r2SCAN run on AgInS2 (silver indium sulfide) (R-3m, rhombohedral), (10-11)-oriented surface, terminated by half a plane of Ag, with S beneath finished: direction-averaged surface stress (tensile positive) = -0.3 N/m
r2SCAN run on Pt5MgAs (P4/mmm, tetragonal), (101)-oriented surface, terminated by half a plane of Pt, with Pt and Pt beneath finished: direction-averaged surface stress (tensile positive) = 0.3 N/m
r2SCAN run on Pt3B2 (R-3c, rhombohedral), (10-11)-oriented surface, Pt-terminated, with B beneath finished: direction-averaged surface stress (tensile positive) = 2.1 N/m
r2SCAN run on Rh2MgSc3 (P4/mmm, tetragonal), (101)-oriented surface, Rh-terminated, with Sc beneath finished: direction-averaged surface stress (tensile positive) = 0.9 N/m
r2SCAN run on Ni5Ge (C2/m), (001) surface, ending in half a plane of Ge over Ni finished: direction-averaged surface stress (tensile positive) = 2.1 N/m
r2SCAN run on beta-lanthanum, (110)-oriented surface, terminated by half a plane of La, with La beneath finished: direction-averaged surface stress (tensile positive) = 1.0 N/m
r2SCAN run on Sn2V (Fddd, orthorhombic), (010)-oriented surface, Sn-terminated, with V2Sn2 beneath finished: direction-averaged surface stress (tensile positive) = 0.3 N/m
r2SCAN run on Ga3PdRu2 (Cmmm, orthorhombic), (001)-oriented surface, terminated by half a plane of Ga, with Ru2Pd beneath finished: direction-averaged surface stress (tensile positive) = 1.1 N/m